According to vdW-DF2, K6O2Se(11-20) [P-31m, #162] (film 13.8 angstroms in thickness) has an ionisation energy of 2.71 eV. According to SevenNet-0 (machine-learned potential), InGeO3(10-10) [P-31m, #162] (film 13.9 angstroms in thickness) has a γ_surf of 0.83 J/m^2. According to r²SCAN+rVV10, BaCo2O3 [P2/m, #10] has a DOS within ~0.4 eV of E_F of 0.399 states/eV per atom, a spin polarization ratio near the Fermi energy of -54.15 % and a maximum local spin moment of 0.985 Bohr magnetons. According to HSE06+D3(BJ), a neutral hafnium antisite on the tin site in HfSnPtS6 [P3m1, #156] (36-atom supercell) has a calculated largest eigenvalue gap in the neighborhood of the Fermi level of 0.997 eV and a calculated ε(lowest unoccupied) − ε(highest occupied) of 0.997 eV. At the r²SCAN+D3(BJ) level, ScPdAuZn [F-43m, #216] shows a formation energy from the elements of -0.73 eV/atom. At the PBEsol+DMFT level, Ta4NbMo [P4/mmm, #123] shows a largest screened d-shell local moment in the paramagnetic phase of 0.102 Bohr magnetons, a largest unscreened (instantaneous) d-shell local moment of 1.726 Bohr magnetons and a ratio of the quasiparticle effective mass to the band mass of 1.040. At the LAK level, Mg9Si5 [P6_3/m, #176] shows a DOS within ~0.4 eV of E_F of 0.045 states/eV per atom. According to GGA-PBEsol, the neutral boron vacancy (site 2 of 3) in CrB2 [P6_3/mmc, #194] (48-atom cell, B-rich growth conditions) has a defect formation energy of 1.44 eV. At the HSE level, a tellurium-for-sulfur substitution (site 4 of 4) in AgS2 [Cc, #9] (substitution level 1/24) (remark: doubtful: it includes the strain energy of another functional's geometry) shows an energy of substitution of 0.33 eV. At the optB88-vdW level, a tellurium-for-phosphorus substitution (site 4 of 4) in RuSi4P4 [P1, #1] (substitution level 1/24) (remark: doubtful: it includes the strain energy of another functional's geometry) shows an energy of substitution of 2.60 eV. According to BEEF-vdW, Ti3NbGe8 [C222] has a DOS within ~0.4 eV of E_F of 0.341 states/eV per atom. At the r²SCAN level, TaCo8(110) [I4/mmm, #139] (film 10.6 angstroms in thickness) shows a net magnetic moment μ of 1.41 μ_B/atom. At the GGA-PBEsol level, FePdNi(100) [I4mm, #107] (film 5.2 angstroms in thickness) shows a DOS within ~0.2 eV of E_F of 1.074 states/eV per atom and a spin polarization ratio near the Fermi energy of -69.10 %. At the GGA-PBEsol level, a neutral gallium antisite on the scandium site (13-fold site) in Sc6NiGa2 [P-62m, #189] (27-atom supercell) shows a DOS within ~0.4 eV of E_F of 1.194 states/eV per atom, a spin polarization ratio near the Fermi energy of 3.67 % and a maximum local spin moment of 0.155 Bohr magnetons. According to r²SCAN, Co2Pt(110) [I4/mmm, #139] (film 9.3 angstroms in thickness) has a DOS within ~0.2 eV of E_F of 0.816 states/eV per atom, a spin polarization ratio near the Fermi energy of -54.98 % and a maximum local spin moment of 2.157 Bohr magnetons. According to r²SCAN, the neutral carbon vacancy (next to 6 Hf) in TiHf2NbC4 [R3m, #160] (32-atom supercell) has a DOS within ~0.4 eV of E_F of 0.228 states/eV per atom.